DFT results

N DB (two Si backbonds) + F near the Si₄O₅N₂/Si(001) interface, d_int = 4.5 Å (in a-Si₄O₅N₂, from interface #2) by HSE06 hybrid DFT (remark: one site in one model; the site was built around H, so may be tight; a lower structure may be missing; not checked against measurements) → binding energy (positive if bound) relative to interstitial F 4.7 Å into the amorphous Si4O5N2 (Fermi level at the VBM of Si) -0.49 eV, binding energy (positive if bound) relative to interstitial F 4.7 Å into the amorphous Si4O5N2 (Fermi level at mid-gap of Si) -1.61 eV, binding energy (positive if bound) relative to interstitial F 4.7 Å into the amorphous Si4O5N2 (Fermi level at the CBM of Si) -2.74 eV